Calculated properties

| compound | space group | case | method | result |
|---|---|---|---|---|
| orthorhombic Sn2SbVO6 | Pmm2, No. 25 | on the lattice of Sn2SbNbO6 | PBEsol | mean distance to the nearest neighbour 1.989 Å; mean distance from the V site to its 4 nearest neighbours 1.880 Å |
| Si8C7Ge | Pm | +1.5% uniaxial strain along [010], other dimensions held | PBEsol | mean distance to the nearest neighbour 1.919 Å; shortest distance from Ge to its first shell of neighbours 2.195 Å; longest distance from Ge to its first shell of neighbours 2.245 Å |
| orthorhombic RbNbO3 | Amm2, No. 38 | on the lattice of KNbO3 | PBEsol | mean distance to the nearest neighbour 2.084 Å; mean distance from the Rb site to its 12 nearest neighbours 2.832 Å |
| orthorhombic PtPdAuIn | Pmm2, No. 25 | +1% biaxial strain in the (001) plane, other dimensions held | PBE | mean distance to the nearest neighbour 2.869 Å; shortest distance from Pd to its first shell of neighbours 2.874 Å; longest distance from Pd to its first shell of neighbours 3.063 Å |
| monoclinic Zr3SiO8 | P2/m, No. 10 | on the lattice of Sn3SiO8 | PBEsol | mean distance to the nearest neighbour 1.937 Å; mean distance from the Zr site to its 6 nearest neighbours 2.061 Å |
| Co3Ni2Si10 | Immm | +3.6% shear strain between [001] and [100] | PBE | mean distance to the nearest neighbour 2.315 Å; shortest distance from Co to its first shell of neighbours 2.308 Å; longest distance from Co to its first shell of neighbours 2.323 Å |
| rhombohedral ordered Sn0.1Si0.4Ge0.5 | R3m, No. 160 | -2.25% biaxial strain in the (0001) plane, other dimensions held | PBEsol | mean distance to the nearest neighbour 2.390 Å; shortest distance from Sn to its first shell of neighbours 2.518 Å; longest distance from Sn to its first shell of neighbours 2.606 Å |
| cubic Co4N | Pm-3m, No. 221 | on the lattice of Mn4N | PBEsol | mean distance to the nearest neighbour 1.995 Å; mean distance from the Co site to its first shell of neighbours 2.351 Å |
| La2Cl3I3 | Amm2 | +1.5% uniaxial strain along [100], other dimensions held | PBE+D3(BJ) | mean distance to the nearest neighbour 3.026 Å; shortest distance from I to its first shell of neighbours 3.263 Å; longest distance from I to its first shell of neighbours 3.920 Å |
| orthorhombic ReMoO6 | Pmm2, No. 25 | -4.5% uniaxial strain along [010], other dimensions held | PBEsol | mean distance to the nearest neighbour 1.812 Å; shortest distance from Mo to its first shell of neighbours 1.739 Å; longest distance from Mo to its first shell of neighbours 2.063 Å |
| tetragonal CoPd3 | P4/mmm, No. 123 | on the lattice of CoNi3 | PBEsol | mean distance to the nearest neighbour 2.382 Å; mean distance from the Pd site to its 10 nearest neighbours 2.437 Å |
| Sc4InN5 | R-3m | +1.5% biaxial strain in the (10-10) plane, other dimensions held | PBE | mean distance to the nearest neighbour 2.280 Å; shortest distance from N to its first shell of neighbours 2.261 Å; longest distance from N to its first shell of neighbours 2.359 Å |
| InS | - | nanosheet, -0.75% uniaxial strain in its plane, at right angles to a shortest lattice vector | PBE | mean distance to the nearest neighbour 2.546 Å; height between the outermost atoms 5.194 Å; shortest distance from S to its first shell of neighbours 2.546 Å; longest distance from S to its first shell of neighbours 2.550 Å; transverse strain in the plane 0.221 % |
| monoclinic MoReS4 | C2/m, No. 12 | +2% uniaxial strain along [001], other dimensions held | r²SCAN+D3(BJ) | mean distance to the nearest neighbour 2.385 Å; shortest distance from S to its first shell of neighbours 2.371 Å; longest distance from S to its first shell of neighbours 2.466 Å |
| monoclinic Ti2Sn2S5Se3 | Pm, No. 6 | -2.4% uniaxial strain along [100], other dimensions held | r²SCAN+D3(BJ) | mean distance to the nearest neighbour 2.492 Å; shortest distance from Sn to its first shell of neighbours 2.534 Å; longest distance from Sn to its first shell of neighbours 2.648 Å |
| Al3InP4 | P-43m | on the lattice of Al3InAs4 | PBE | mean distance to the nearest neighbour 2.512 Å; mean distance from the P site to its 4 nearest neighbours 2.530 Å |